compound; space group; case; theory; result; lab value
L12 LaPd3; -; -2% biaxial strain parallel to (001); DFT (PBEsol); "mean Fermi velocity 7.298 10⁵ m/s; energy relative to the unstrained cell 9.143 meV/atom; mean in-plane stress, positive in tension -4.256 GPa"; -
GeS2SeSnTe; -; two-dimensional (2D) nanosheet, +2% in-plane uniaxial strain perpendicular to the shortest lattice vector; DFT (PBE); "energy relative to the unstrained cell 2.705 meV/atom; uniaxial stress, positive in tension 1.069 N/m"; -
monoclinic ordered Sn0.3Ge0.4Si0.3; Cm, no. 8; +3% biaxial strain parallel to (11-20); DFT (PBEsol); "energy relative to the unstrained cell 16.17 meV/atom; mean in-plane stress, positive in tension 3.298 GPa"; -
tetragonal bismuthyl iodide; -; +1.6% biaxial strain parallel to (001); r2SCAN+D3(BJ); calculated band gap 1.8 eV; unstrained BiOI (P4/nmm): band gap = 1.77 eV
orthorhombic CoNiPt; Imm2, no. 44; +1% biaxial strain parallel to (001); DFT (LDA); "density of states within about 0.2 eV of the Fermi level 1.047 states/eV per atom; mean Fermi velocity 3.003 10⁵ m/s; spin polarisation near the Fermi level -63.05 %; largest spin moment on one atom 1.807 μB"; -
trigonal ordered Sn0.2Si0.8C; P3m1, no. 156; +0.75% biaxial strain parallel to (0001); SevenNet-l3i5 (machine-learned potential); volume 12 Å³ per atom; -
3C-carborundum; F-43m, no. 216; external pressure of 5 GPa; PW91; static dielectric constant 10; SiC (3C, F-43m) at ambient pressure: static permittivity = 9.7 (300 K)
Na2Ag2SeTe; P4mm; -; PET-MAD-S 1.6 (machine-learned potential); lowest optical phonon at the zone centre (negative if imaginary) 50.23 cm⁻¹; -
orthorhombic AsInPSb; Pmm2, no. 25; +1.5% biaxial strain parallel to (010); DFT (PBEsol); volume 23 Å³ per atom; -
wurtzite SiGe; P63mc; -; vdW-DF-cx; volume 22 Å³ per atom; -
tetragonal BaO6Sc2Zr; P4/mmm, no. 123; -; DFT (PBE); calculated band gap 1.4 eV; -
trigonal InNPSc; P3m1, no. 156; +2.25% biaxial strain parallel to (0001); LDA (VWN); calculated band gap 0.9 eV; -